Simulation summary

V_O + N near the interface of a-SiO2 on a-InGaZnO4 (model 2), 0.5 Å into the amorphous SiO2 from interface 2 | r2SCAN (remark: one site in one model; includes a wider rearrangement of the stack; the same calculation in HSE06 missed its lab check) | transition level above valence band of amorphous InGaZnO4 (+3/+2) 0.55 eV | transition level above valence band of amorphous InGaZnO4 (0/-1) 1.48 eV
H_i near the a-Al2O3/a-InGaZnO4 interface, 0.8 Å into the amorphous InGaZnO4 from interface 1, bonded to 1 O at charge +1, bonded to 1 Ga + 1 Zn at charge -1 | HISS (remark: one site in one model; one charge is only metastable; the same calculation in HSE06 missed its lab check) | transition level above valence band of amorphous InGaZnO4 (+1/-1) 4.58 eV